Calculated properties

r2SCAN + T-matrix and Boltzmann transport predicts that a vanadium substitutional on C in 4H-SiC in P63mc, No. 186 (4H polytype, quasi-cubic C site, neutral charge state with 3 unpaired electrons, V relaxed off-site into an interstitial–vacancy-like pair, directionally averaged) (remark: this method missed its lab check; leaves out scattering by the defect's spin or reorientation; rough, as it's largely extrapolated to long waves) has a lattice thermal conductivity at 300 K for a defect concentration of 1 × 10²¹ cm⁻³ of 69.9 W m-1 K-1.